Simulation summary

When the (11-20) surface of rhombohedral Hg4Te5Zn [R3m, No. 160] (film thickness 9.1 Å) is calculated with DFT-r2SCAN, the computed bandgap energy is 1.11 eV.

When the (100) surface of tetragonal GaRu3 [I4/mmm, No. 139] (film thickness 3.7 Å) is calculated with DFT-r2SCAN, the computed bandgap energy is 0.00 eV.